Simulation summary

* Mn2PdTe4 (C2/m, monoclinic): r2SCAN meta-GGA Pd quadrupolar coupling magnitude 11.9 MHz, maximum palladium nuclear quadrupole resonance (NQR) frequency 3.48 MHz
* rubidium carbonate (Rb2CO3) (P21/c, monoclinic): r2SCAN meta-GGA mean net atomic charge of Rb from Bader analysis 0.88 e, mean net atomic charge of C from Bader analysis 2.30 e, mean net atomic charge of O from Bader analysis -1.35 e